Computed values

Q: What does r²SCAN give for ZrNbCo4 in F-43m, #216?
A: The electronic DOS in a window of about ±0.4 eV centered on the Fermi energy is 1.089 states/eV per atom and the spin polarization near EF is 6.87 %.